DFT results

- zinc-blende InP [F-43m]: LDA directional harmonic mean hole mass ⟨1/mh*⟩⁻¹ 0.116 m_e [measured: hole mass = 0.4 m_e (sphalerite)]
- ScGe2SbTe5 [P3m1], +1% uniaxial strain along [11-20], other dimensions held: rev-vdW-DF2 directional harmonic mean hole mass ⟨1/mh*⟩⁻¹ 0.142 m_e, ΔE vs. the undeformed cell 0.688 meV atom⁻¹, stress along the uniaxial loading direction (positive for tension) 0.800 GPa
- ClF3 [Cmc21]: rev-vdW-DF2 directional harmonic mean hole mass ⟨1/mh*⟩⁻¹ 3.897 m_e
- CaV2O6 [C2/m]: PBEsol+U (remark: doubtful) directional harmonic mean hole mass ⟨1/mh*⟩⁻¹ 6.158 m_e